DFT results

r²SCAN+rVV10 predicts that RuFeCr2N (space group P4/mmm, #123) (remark: doubtful) has a N(E) within ~0.4 eV of EF of 1.078 states/eV per atom.
r²SCAN+D3(BJ) predicts that a nanosheet of Bi3SbSe3Te3 (space group Cm, #8) (2-layer stack) has a hole effective mass (harmonic mean over directions) of 0.398 m_0.
revPBE predicts that MnCoAl2 (space group P4/mmm) has a theoretical bandgap of 0.00 eV.
r²SCAN+rVV10 gives Ir2CoPdSi8 (space group Cmmm, #65) (remark: doubtful: it includes the strain energy of another functional's geometry) a formation energy from the elements of -0.42 eV/atom.
PBE0@PBE predicts that the (001) face of monoclinic lithium carbonate (8.7-Å-thick slab) has a CBM depth below vacuum of 0.45 eV.
DFT (PBE) gives a neutral Ti vacancy (site 2 of 2) in WTi3C2 (space group Ima2, #46) (24-site supercell, all Δμ = 0 relative to the elemental phases) a defect formation enthalpy ΔHf of 3.92 eV.
RPBE gives Zn replacing Al in AlGaP2 (space group P-4m2, #115) (on 1 of 8 sublattice sites) (remark: doubtful: it includes the strain energy of another functional's geometry) a substitution energy of 1.45 eV.
DFT (PBEsol) predicts that Cd3F2Br4 (space group I4/mmm, #139) has a formation energy from the elements of -1.24 eV/atom.
DFT (PBE) gives the (10-10) face of MgCaS2 (space group R-3m, #166) (6.7-Å-thick slab) a theoretical bandgap of 1.84 eV.
DFT (PBE) gives a neutral Cd self-interstitial in CdMgGe2As4 (space group I-4, #82) (supercell size: 32 atoms) a maximum host-atom displacement of 2.852 Å.
DFT (PBE) predicts that ZrSiC2 (space group Pmc21) has a unit-cell edge length a of 3.361 Å, a unit cell dimension b of 6.248 Å and a lattice constant c of 4.957 Å.
SCAN gives Ti7CrCN3 (space group C2) a N(E) within ~0.4 eV of EF of 0.505 states/eV per atom.
DFT (PBE) predicts that Ge substituting for Zn in TaZnB4 (space group Pmmm) (1 in 4) has a N(E) within ~0.4 eV of EF of 0.197 states/eV per atom.
DFT (PBE) predicts that the (010) face of Ge5Si3C2 (space group Cm, #8) (7.3-Å-thick slab) has a CBM depth below vacuum of 4.48 eV.
DFT (PBE) predicts that Al3InN2As2 (space group Pm, #6) has an atomic volume of 17.8 A^3/atom.
DFT (PBEsol) gives tetragonal VPbO3 a largest single-site spin moment (m_max) of 0.889 μB.